DFT results

otherwise H-covered Si(001)-2×1, band of the wag of BH2 bonded to Ge and Si (mixed with the bend of SiH bonded to B and two Si; the higher in wavenumber of 2 such; one mode per cell) at the reacting site after the step BH3(g) → BH2* + H* (at the two atoms of one dimer (bare Si and bare Ge)), 2.4 nm² cell; rev-vdW-DF2 (remark: the product may have lower forms); harmonic wavenumber: 742 cm-1
alpha-quartz SiO2 [P3221], F on O's site next to a vacancy of Si, charge -2, C1 symmetry, local vibrational mode: the only one, mainly a stretch of Si-F, in a phonon gap; PBEsol at r²SCAN's lattice (remark: its lab check passed, but had no case like this); harmonic wavenumber: 949 cm-1